Calculated properties

AlB2 (space group P6/mmm) | GGA-PBEsol | mean free path le of conduction electrons at 300 K: 29.13 nm
CaMoB4 (space group P6/mmm, no. 191) | r²SCAN | mean free path le of conduction electrons at 300 K: 11.08 nm
BaCaZnCd (space group F-43m), on the lattice of BaCaZnIn | r²SCAN | mean free path le of conduction electrons at 300 K: 3.480 nm
MgYAu2 (space group Fm-3m, no. 225) | r²SCAN | mean free path le of conduction electrons at 300 K: 5.632 nm
TaAu5 (space group P4/mmm) | r²SCAN | mean free path le of conduction electrons at 300 K: 9.955 nm
MgScAu2 (space group Fm-3m, no. 225) | GGA-PBEsol | mean free path le of conduction electrons at 300 K: 7.534 nm
TaInS2 (space group P-6m2, no. 187) | r²SCAN | mean free path le of conduction electrons at 300 K: 6.012 nm